Calculated properties

LaYOs4P4 (space group P4/mmm), species: O2 by r2SCAN -> energy released on O2 uptake 9.41 eV per molecule, first-step gravimetric O2 capacity 1.4 %
ottemannite Sn2S3 (space group Pnma) by r2SCAN+rVV10 -> energy released on O2 uptake 5.33 eV per molecule, first-step gravimetric O2 capacity 4.8 %
half-Heusler GdPtBi by r2SCAN -> energy released on O2 uptake 8.74 eV per molecule, first-step gravimetric O2 capacity 3.6 %
KBiSe2 (space group R-3m) by r2SCAN+rVV10 -> energy released on O2 uptake 3.21 eV per molecule, first-step gravimetric O2 capacity 9.9 %
CsLaTe4 (space group P4/nbm) by r2SCAN+rVV10 -> energy released on O2 uptake 7.07 eV per molecule, first-step gravimetric O2 capacity 1.2 %
HoN (space group Fm-3m) by r2SCAN -> energy released on O2 uptake 7.70 eV per molecule, first-step gravimetric O2 capacity 13.4 %
RbZnSb (space group P6_3/mmc) by r2SCAN+rVV10 -> energy released on O2 uptake 5.99 eV per molecule, first-step gravimetric O2 capacity 5.9 %
β-Na2S2 by r2SCAN+rVV10 -> energy released on O2 uptake 5.07 eV per molecule, first-step gravimetric O2 capacity 38.8 %
KInSn2S6 (space group Cm) by r2SCAN+rVV10 -> energy released on O2 uptake 4.43 eV per molecule, first-step gravimetric O2 capacity 5.5 %
CsCuWS4 (space group I-4) by r2SCAN+rVV10 -> energy released on O2 uptake 4.53 eV per molecule, first-step gravimetric O2 capacity 5.7 %
Rb3SbSe4 (space group I-43m) by r2SCAN+rVV10 (remark: the crystal is unstable) -> energy released on O2 uptake 3.83 eV per molecule